DFT results

| formula | symmetry | case | functional | result | experiment |
|---|---|---|---|---|---|
| As2Se3 | R-3m | - | r2SCAN+D4 | shear modulus 24 GPa; elastic modulus 60 GPa | As2Se3 (amorphous): shear modulus 6.87 GPa (glass, listed for glass transition range); As2Se3 (amorphous, glass): Young's modulus 18.3 GPa |
| La2GaN3 | C2/c | - | HSE06 hybrid DFT | computed min. direct gap 2.78 eV; computed band gap with SOC 2.63 eV | - |
| CaAl12 | I4/mmm | (301)-oriented surface | r2SCAN meta-GGA | surface formation energy 0.94 J m-2 | - |
| ScTe | P63/mmc | - | r2SCAN meta-GGA | shear modulus 34 GPa; elastic modulus 88 GPa | - |